BLYP gives ZnGa3Ca2 (Cm) (remark: doubtful: it includes the strain energy of another functional's geometry) a formation energy of -0.47 eV/atom.